crystal & space group & case & method & remark & result \\
\hline
amorphous Al2O3 film surface with an areal OH density of 7.2/nm² & - & reaction AlMe2(OiPr) → AlC5H13O(H)* (in which the surface's O-H bond parts, with what it took from the surface in brackets; AlMe2(OiPr) = isopropoxodimethylaluminium), surface cell area 1.11 nm² & r2SCAN+rVV10 & not checked against measurements; one patch of a glass that a learned potential made; the slab has a lower form & reaction energy to the adsorbed products, relative to the separated reactants -2.57 eV \\
isolated neutral Sc–Zr diatomic system & - & head-on approach along the lowest potential curve found, at the stated c.m. energy & scalar-relativistic MP2 & not checked against measurements & distance of closest approach at 30 eV 1.310 Å; distance of closest approach at 100 eV 1.046 Å; distance of closest approach at 300 eV 0.810 Å; distance of closest approach at 1000 eV 0.569 Å \\
gaseous PdF2 & - & name: palladium difluoride & ωB97M-V//ωB97X-D3(BJ) & a ground state's spin is unsure & Pd 4d character of the orbital vacated on vertical ionization 57 %; F 2p character of the orbital vacated on vertical ionization 42 %; root-mean-square orbital radius r_rms of the electron removed by vertical ionization 1.4 Å \\
Al(CH3CH(CH2)CH3)2(iPr-amd) adsorbed on Al/Co-terminated CoAl(110) & - & iPr-amd: N,N'-diisopropylacetamidinate & detailed balance with unit sticking on r2SCAN+rVV10//rev-vdW-DF2 & the same calculation in rev-vdW-DF2 missed its lab check on binding energies; the slab's lower magnetic state isn't used & log10(k_des/s⁻¹) at 200 °C 1.8; log10(k_des/s⁻¹) at 300 °C 5.3; log10(k_des/s⁻¹) at 400 °C 7.8 \\
SiH3CH3 adsorbed on Si/Ti-terminated Ti5Si3(0001) & - & - & optB88-vdW//rev-vdW-DF2 & the same calculation in rev-vdW-DF2 missed its lab check on binding energies; the program warned about an electronic state & Gibbs adsorption energy within the harmonic approximation at 200 °C and 10 Pa -1.12 eV; Gibbs adsorption energy within the harmonic approximation at 300 °C and 10 Pa -0.86 eV; Gibbs adsorption energy within the harmonic approximation at 400 °C and 10 Pa -0.60 eV \\
gaseous W(NtBu)(NMe2)2⁻ & - & anion of: (tert-butylimido)bis(dimethylamido)tungsten & ωB97M-V//ωB97X-D3(BJ) & - & GS spin multiplicity 2 \\
orthorhombic ZrIrSi & No. 62 & r2SCAN-relaxed structure, b < a < c & DFT-r2SCAN & - & ballistic conductance per unit area across the (001) plane 0.434 ×10¹⁵ S/m²; ballistic conductance per unit area across the (100) plane 0.337 ×10¹⁵ S/m²; ballistic conductance per unit area across the (010) plane 0.431 ×10¹⁵ S/m²; ballistic conductance per unit area across the (110) plane 0.394 ×10¹⁵ S/m²; ballistic conductance per unit area across the (101) plane 0.407 ×10¹⁵ S/m²; ballistic conductance per unit area across the (011) plane 0.443 ×10¹⁵ S/m² \\
gaseous NbCl5(NH3) & - & name: amminepentachloroniobium & ωB97X-D3(BJ) & - & net Hirshfeld charge on the Nb atom 0.72 e; least positive Hirshfeld partial charge among the chlorine atoms -0.20 e; most positive chlorine Hirshfeld atomic charge -0.12 e; Hirshfeld fragment charge of the coordinated ammonia molecule 0.23 e \\
Pbcn-Hf0.5Zr0.5O2 containing 6.25 at.% Y (cation basis) and 3.12 at.% F (anion basis) & - & σ = 0, single SQS configuration, Hf15Zr15Y2O62F2 & DFT-r2SCAN & not checked against measurements & pseudocubic short-axis length 4.979 Å; second-longest pseudocubic lattice parameter 5.241 Å; largest of the three pseudocubic cell lengths 5.732 Å \\
a free-standing (101) film of 6 cation layers cut from polar orthorhombic (Pmn21) HfO2 & - & indexed on a 3.4 × 5.1 × 3.8 Å cell, bare, faces named by its polarization as cut & r2SCAN+rVV10 & not checked against measurements & parent-crystal ΔE vs. bulk monoclinic (P21/c) 109.9 meV per cation \\
amorphous 2:2:1 indium-gallium-zinc oxide & - & O atom (neighbours Ga at 1.80 Å (which has 5 O), Zn at 1.94 Å (4 O), Zn at 1.95 Å (4 O); H at 2.22 Å; 2.22 Å from the defect) at interstitial H (charge 0; as H on metal; nearest metals Zn at 2.0 Å, Zn at 2.1 Å, Ga at 2.8 Å, Zn at 2.9 Å and Ga at 3.0 Å) & DFT-r2SCAN & a learned potential made the glass; this form is never the stable one in HSE06 & isotropic component of the ¹⁷O hyperfine tensor -41.1 MHz; oxygen-17 principal hyperfine parameter A of smallest magnitude -21.2 MHz; principal value of A(¹⁷O) with the second-largest magnitude -21.7 MHz; largest-magnitude ¹⁷O A-tensor principal component -80.2 MHz \\
amorphous 1:3:6 indium-gallium-zinc oxide & - & Zn atom (bonded to 4 O at 1.94 to 1.99 Å), pristine structure from quench run 1 & HSE06 on r2SCAN geometries & such values missed their lab check; a learned potential made the glass; the sign means little, as η is near 1 & C_Q (e²qQ/h) of ⁶⁷Zn -15.2 MHz \\
cubic Al3Sc (scandium trialuminide) & No. 221 & Ga diffusing by the vacancy mechanism, on the Al sublattice, in a pair with one Al vacancy & optB86b-vdW on r2SCAN geometries & not checked against measurements & solute–vacancy binding energy (positive = attractive) 0.08 eV \\
amorphous 1:1:4 indium-gallium-zinc oxide & - & O atom (bonded to 1 In, 1 Ga and 1 Zn at 1.81 to 2.14 Å), pristine structure from quench run 3 & LAK on r2SCAN geometries & such values missed their lab check; a learned potential made the glass & ¹⁷O QCC (C_Q) 4.72 MHz \\
gas-phase reaction GeMe3(NEt2) → GeMe3 + NEt2 & - & - & PBE0-D3(BJ) & not checked against measurements & bond-breaking enthalpy at 298 K 294.1 kJ/mol; reaction entropy at a temperature of 298 K and a pressure of 1 bar 188 J/(mol K) \\
amorphous In-Ga oxide (In:Ga = 1:1) & - & 12 non-hydroxyl O atoms (those within 4 Å of the defect) at interstitial H (charge -1; as a hydroxyl; nearest metals Ga at 2.3 Å, In at 2.5 Å, In at 2.8 Å, In at 3.1 Å and In at 3.4 Å) & DFT-r2SCAN & not checked against measurements; a learned potential made the glass; metals trap two of the electrons, and in HSE06 such forms are almost never as stable as charge +1; includes a lasting rearrangement of the glass; without the cell's charged background, about 0.2 eV higher per unit of positive charge & initial-state ⟨E_B(defect) − E_B(no defect)⟩ for the O 1s level of the same atoms 0.04 eV \\
reaction Rh(EtCp)(chd)(g) + 26 HCOOH(g) → Rh(s) + 39 CO(g) + 43/2 H2(g) + 13 H2O(g) & - & chd: 1,3-cyclohexadiene & ωB97M-V with measured sublimation enthalpies & this method missed its lab check & change in enthalpy on reaction, ΔH, at 298 K 24.56 eV \\
the aqueous cleavage of the Si-Si bond of Si(SiH3)2(OH)-SiH3 (a cluster model of silicon) by HF2⁻ & - & 3 further explicit waters, etchant at 1 mol/L, an alternative to the lowest path found, associative path & DLPNO-CCSD(T)/CBS//B3LYP-D4 plus ωB97M-V/SMD solvation & this method missed its lab check & effective activation Gibbs energy at 25 °C (maximum rise above the lowest preceding minimum, reactants included) 84.5 kJ/mol \\
m-zirconia & - & In on the Zr site (InZr), q = -1 & DFT-HSE06 & - & shortest In–O interatomic distance 2.09 Å; In–O stretching force constant for the nearest O atom 6.9 eV/Å²; In–O distance to the 2nd nearest O atom 2.13 Å; In–O stretching force constant for the 2nd nearest O atom 5.5 eV/Å²; interatomic distance r(In–O) to the 3rd closest O atom 2.17 Å; In–O stretching force constant for the 3rd nearest O atom 3.9 eV/Å² \\
Ni3Al & Pm-3m & O migration by the interstitial mechanism & RPBE on rescaled r2SCAN geometries & not checked against measurements; run without spin, though r2SCAN would give the crystal moments & migration barrier for 3D diffusion without ZPE correction 0.71 eV; ZPE-corrected 3D migration barrier (ZPE from r2SCAN) 0.71 eV \\
monoclinic As2Se3 (arsenic triselenide) & No. 12 & Na at an interstitial site (Na_i), at the chemical-potential limit giving the lowest formation energy, Δμ(Na) = -2.15 eV (elemental reference) & r2SCAN+rVV10 with HSE06 band edges + a hydrogenic model with r2SCAN's band mass & a lower state may be missing; not checked against measurements & formation energy at the VBM for charge state 0 1.22 eV \\
polar orthorhombic (Pca21) HfO2 with Sn on 18.8% of the cation sites & - & stress-free, one quasi-random Hf26Sn6O64 cell & r2SCAN+rVV10 & not checked against measurements; uncertain, as one strain is very soft & Hill bulk modulus, B_H 166 GPa; isotropic aggregate shear modulus, (G_V + G_R)/2 107 GPa \\
the aqueous oxidation of the Ge-Ge bond of GeF3-GeH3 (a cluster model of germanium) by peracetic acid & - & 3 further explicit waters, etchant at 1 mol/L, multistep oxidation & ωB97M-V/SMD//B3LYP-D4 & this method missed its lab check & free energy of the product complex with respect to the isolated reactants at 25 °C -376.3 kJ/mol \\
monoclinic MoP4 (molybdenum tetraphosphide) & No. 15 & structure optimized with r2SCAN, axes chosen so that b > c > a & DFT-PBEsol & - & resistivity × mean free path (constant MFP, based on direction-averaged conductivity) 113 ×10⁻¹⁶ Ω m² \\
wurtzite aluminum nitride & No. 186 & W on the Al site (WAl), q = +1, S = 2/2, without phonon–carrier scattering, n_def = 1×10²⁰ cm⁻³ & PBEsol (partly with r2SCAN force constants) + T-matrix and Boltzmann transport & the same calculation in r2SCAN missed its lab check on dopants that give free carriers; the defect's scattering is probably a little low; leaves out scattering by the defect's spin or reorientation & mean phonon-defect scattering rate τ⁻¹ at 2 THz from the force-constant perturbation V_K alone 0.63 ns⁻¹; mean phonon-defect scattering rate τ⁻¹ at 3 THz from the force-constant perturbation V_K alone 3.9 ns⁻¹; mean phonon-defect scattering rate τ⁻¹ at 4 THz from the force-constant perturbation V_K alone 18 ns⁻¹; mean phonon-defect scattering rate τ⁻¹ at 6 THz from the force-constant perturbation V_K alone 96 ns⁻¹; mean phonon-defect scattering rate τ⁻¹ at 8 THz from the force-constant perturbation V_K alone 68 ns⁻¹; mean phonon-defect scattering rate τ⁻¹ at 12 THz from the force-constant perturbation V_K alone 55 ns⁻¹ \\
Pd2Si & P-62m & - & DFT-r2SCAN & - & mean Bader charge on palladium -0.39 e; mean Bader charge on silicon 0.77 e \\
one adsorbed copper atom at a step with a triangular microfacet (B type) on the (111) surface of gold & - & - & DFT-PBEsol & the same calculation in r2SCAN+rVV10 missed its lab check on barriers & activation energy for adatom hopping on the upper terrace 0.128 eV; E_a for hopping along the step foot 0.266 eV; activation energy for hopping down over the step edge, starting at the upper edge 0.425 eV; excess energy of the hop-down transition state over the terrace-hop transition state 0.224 eV; energy barrier for an adatom at the upper step edge to descend by exchange with a step-edge atom 0.270 eV; saddle-point energy for step descent by exchange relative to the terrace-diffusion saddle point 0.068 eV \\
the gas-phase dissociative electron attachment e⁻ + InCl(NEtMe) → In(NEtMe) + Cl⁻ & - & - & r2SCAN-D4//ωB97X-D3(BJ) & not checked against measurements & thermodynamic threshold (T = 0 K) -0.93 eV \\
Cl substituting for Co at the Σ5 (310)[001] symmetric tilt grain boundary in fluorite CoSi2 & - & substitutional at the most compressed Co site, one solute per 0.89 nm² & DFT-r2SCAN & not checked against measurements & energy change on moving the solute from a substitutional site in bulk CoSi2 to the segregation site 1.22 eV \\
OH-terminated bixbyite In2O3(111) with a bridging OH density of 3.4 nm⁻² & - & surface In atom (bonded to 5 O, and to O of the adsorbate; 1.7 Å below the adsorbate-free surface's top heavy atom; one of 2 alike) beside the adsorbed product of the step O-H* + MoO2Cl2 → O-MoO2Cl* + HCl, 0.56 nm⁻² coverage & PBEsol ΔSCF on r2SCAN+rVV10 geometries & its lab check passed, but had no case like this; its calibration, in a metal, may not carry over; the product may have lower forms & In 3d5/2 core-electron binding energy (CEBE) from the adsorbate-free substrate's vacuum level on a scale anchored to one measured line 448.49 eV \\
O_Al in the outermost atomic layer of Al(111) & - & O shifts off the site during geometry optimization & rev-vdW-DF2 & metastable, as the impurity lies lower away from the site & vertical position of O above the clean surface's outermost atoms -0.27 Å; off-site displacement of O 1.85 Å; nearest-neighbor O–Al distance 1.81 Å; Bader charge on O -1.75 e; largest host-lattice atomic displacement u_max 0.28 Å \\
interstitial hydrogen near the Si3N4/Si(111) heterointerface & - & 3.3 Å into the amorphous Si3N4 from interface 1, bonded to 1 N at charge +1, bonded to 1 Si at charge -1, Fermi level at the VBM of Si, against H2 molecules & DFT-HSE06 & one site in one model; not checked against measurements & E_f (q = +1) -0.34 eV; E_f (q = -1) 2.15 eV \\